Crystal, Symmetry, Method, Result
AlIn2BiS6, "C2/c, No. 15", r²SCAN+rVV10, elastic constant (C11) 64.3 GPa; elastic constant (C12) 22.3 GPa; elastic constant (C13) 22.8 GPa; elastic constant (C22) 49.5 GPa; elastic constant (C23) 31.9 GPa; elastic constant (C33) 60.9 GPa
Ir2BaO6, "P-31m, No. 162", r2SCAN, elastic constant (C11) 212 GPa; elastic constant (C12) 139 GPa; elastic constant (C13) 51.1 GPa; elastic constant (C33) 91.3 GPa; elastic constant (C44) 29.6 GPa; elastic constant (C15) 13.1 GPa
Ba3GeO5, "I4/mcm, No. 140", r2SCAN, elastic constant (C11) 115 GPa; elastic constant (C12) 45.2 GPa; elastic constant (C13) 64.8 GPa; elastic constant (C33) 130 GPa; elastic constant (C44) 53.0 GPa; elastic constant (C66) 36.2 GPa
NiK2F4, "I4/mmm, No. 139", r²SCAN+U, elastic constant (C11) 113 GPa; elastic constant (C12) 26.3 GPa; elastic constant (C13) 29.2 GPa; elastic constant (C33) 98.6 GPa; elastic constant (C44) 17.6 GPa; elastic constant (C66) 27.2 GPa